Simulation summary

B2 ScZn (Pm-3m), point defect V_{Zn}^{×}, 32-atom host supercell, Sc-rich regime / DFT (r2SCAN) / defect formation enthalpy ΔHf: 0.91 eV
trigonal NaFeAlH6 (P312), point defect Al_{Fe}^{×}, relative to the pure elements, supercell of 72 atoms / WC (remark: doubtful: it includes the strain energy of another functional's geometry) / defect formation enthalpy ΔHf: 1.24 eV
monoclinic Ag3BrI2 (Cm), point defect O_{i}^{×}, relative to the pure elements, supercell of 30 atoms / DFT-PBEsol / defect formation enthalpy ΔHf: 0.81 eV
tetragonal NbW5Mo2 (I4/mmm), point defect Nb_{Mo}^{×}, relative to the pure elements, supercell of 32 atoms / DFT (r2SCAN) / defect formation enthalpy ΔHf: -0.17 eV
monoclinic Mg4Pd2Sn5 (P2/m), point defect V_{Sn}^{×} (site 2 of 3), relative to the pure elements, supercell of 33 atoms / hybrid DFT (HSE06) (remark: doubtful: it includes the strain energy of another functional's geometry) / defect formation enthalpy ΔHf: 0.56 eV
orthorhombic In2Ga5P2As5 (Imm2), point defect V_{In}^{×} (next to 4 As), relative to the pure elements, supercell of 28 atoms / PET-MAD-S 1.6 (machine-learned potential) / defect formation enthalpy ΔHf: 3.42 eV
tetragonal TiMoAl6 (P4/mmm), point defect V_{Ti}^{×}, relative to the pure elements, supercell of 32 atoms / r2SCAN-L (remark: doubtful: it includes the strain energy of another functional's geometry) / defect formation enthalpy ΔHf: 2.85 eV
tetragonal K2MgCl2I2 (I4/mmm), point defect H_{i}^{×}, relative to the pure elements, supercell of 35 atoms / DFT (r2SCAN) / defect formation enthalpy ΔHf: 2.23 eV
tetragonal NbW6Mo (P4/mmm), point defect Mo_{W}^{×} (site 3 of 3), relative to the pure elements, supercell of 32 atoms / DFT (r2SCAN) / defect formation enthalpy ΔHf: -0.03 eV
monoclinic ordered Sn0.4Ge0.6Se0.2Te0.8 (Cm), point defect V_{Te}^{×} (site 3 of 4), relative to the pure elements, supercell of 30 atoms / rev-vdW-DF2 (remark: doubtful: it includes the strain energy of another functional's geometry) / defect formation enthalpy ΔHf: 1.94 eV
monoclinic Zr2VS4Te2 (Cm), neutral vanadium antisite on the zirconium site (4-fold site), relative to the pure elements, supercell of 27 atoms / SevenNet-l3i5 (machine-learned potential) (remark: doubtful: it includes the strain energy of another functional's geometry) / defect formation enthalpy ΔHf: 2.01 eV
tetragonal KLiZnTe2 (I-4m2), point defect Te_{Zn}^{×}, relative to the pure elements, supercell of 25 atoms / DFT (LDA) (remark: doubtful: it includes the strain energy of another functional's geometry) / defect formation enthalpy ΔHf: 1.64 eV
HgZn3STe3 (P3m1), neutral Hg-on-Zn antisite (next to 3 S and 1 Te), 32-atom cell, from the pure elements / DFT (r2SCAN) / defect formation enthalpy ΔHf: 0.73 eV
monoclinic ordered Sn0.2Ge0.6Si0.2 (Cm), point defect Ge_{Si}^{×} (site 2 of 2), relative to the pure elements, supercell of 30 atoms / DFT (r2SCAN) / defect formation enthalpy ΔHf: -0.12 eV
orthorhombic Sc2AlSi2 (Immm), point defect V_{Al}^{×}, relative to the pure elements, supercell of 40 atoms / DFT (r2SCAN) / defect formation enthalpy ΔHf: 1.72 eV
tetragonal Ta2W2VC5 (I4/mmm), point defect O_{i}^{×}, relative to the pure elements, supercell of 50 atoms / BEEF-vdW (remark: doubtful: it includes the strain energy of another functional's geometry) / defect formation enthalpy ΔHf: 3.14 eV
orthorhombic Ni4AlGe (Pmc2_1), point defect Al_{Ge}^{×}, relative to the pure elements, supercell of 24 atoms / vdW-DF-cx (remark: doubtful: it includes the strain energy of another functional's geometry) / defect formation enthalpy ΔHf: -0.48 eV
monoclinic Sb2S2Se (C2/m), point defect V_{Sb}^{×} (3-fold site), relative to the pure elements, supercell of 30 atoms / r2SCAN+D3(BJ) (remark: doubtful: it includes the strain energy of another functional's geometry) / defect formation enthalpy ΔHf: 2.44 eV
monoclinic ordered Sn0.5Si0.125Ge0.375 (Pm), point defect V_{Sn}^{×} (site 8 of 8), relative to the pure elements, supercell of 32 atoms / AM05 (remark: doubtful: it includes the strain energy of another functional's geometry) / defect formation enthalpy ΔHf: 0.64 eV
LaHg2Tl (Fm-3m), neutral La-on-Hg antisite, 32-atom cell, from the pure elements / DFT (r2SCAN) / defect formation enthalpy ΔHf: 0.86 eV
Mg3TaIr4 (P4/mmm), neutral Mg-on-Ta antisite, 32-atom cell, from the pure elements / DFT (r2SCAN) / defect formation enthalpy ΔHf: 2.03 eV
ZrCoZn4 (Pmma), neutral Co vacancy, 24-atom cell, from the pure elements / DFT-PBEsol / defect formation enthalpy ΔHf: 0.18 eV
In2Bi2Se5 (P-3m1), neutral Se vacancy (next to 6 In), 36-atom cell, from the pure elements / SevenNet-0+D3(BJ) (machine-learned potential) / defect formation enthalpy ΔHf: 1.36 eV
orthorhombic Mg5La6Ag (Cmmm), point defect Ag_{La}^{×} (14-fold site), relative to the pure elements, supercell of 36 atoms / hybrid DFT (HSE06) (remark: doubtful: it includes the strain energy of another functional's geometry) / defect formation enthalpy ΔHf: 1.04 eV
hexagonal Be2Hf (P6/mmm), point defect V_{Hf}^{×}, 36-atom host supercell, Hf-rich regime / PET-MAD-S 1.6 (machine-learned potential) / defect formation enthalpy ΔHf: 5.32 eV
trigonal Rb2KAt3 (P-3m1), point defect V_{At}^{×} (next to 3 K and 3 Rb), relative to the pure elements, supercell of 24 atoms / hybrid DFT (HSE06) (remark: doubtful: it includes the strain energy of another functional's geometry) / defect formation enthalpy ΔHf: 3.86 eV
tetragonal Hf2TaAu (P4/mmm), point defect Au_{Ta}^{×}, relative to the pure elements, supercell of 32 atoms / vdW-DF3-opt1 (remark: doubtful: it includes the strain energy of another functional's geometry) / defect formation enthalpy ΔHf: -0.71 eV
trigonal Sn3PtS6Se2 (P3m1), point defect Pt_{S}^{×} (site 2 of 6), relative to the pure elements, supercell of 36 atoms / HSE06+D3(BJ) (remark: doubtful: it includes the strain energy of another functional's geometry) / defect formation enthalpy ΔHf: 1.50 eV
monoclinic ordered InP0.4As0.2Sb0.4 (Cm), point defect In_{P}^{×}, relative to the pure elements, supercell of 30 atoms / PET-OMAD-S (machine-learned potential) / defect formation enthalpy ΔHf: 1.85 eV
HfTiMo2N2 (Pm), neutral Mo-on-Hf antisite, 24-atom cell, from the pure elements / DFT (r2SCAN) / defect formation enthalpy ΔHf: 1.80 eV
tetragonal BeZnS2 (I-42d), point defect V_{Be}^{×}, relative to the pure elements, supercell of 32 atoms / MACE-MPA-0 (machine-learned potential) / defect formation enthalpy ΔHf: 3.91 eV
tetragonal ScSbO4 (I4_1md), point defect Sc_{Sb}^{×}, relative to the pure elements, supercell of 24 atoms / BLYP (remark: doubtful: it includes the strain energy of another functional's geometry) / defect formation enthalpy ΔHf: -2.50 eV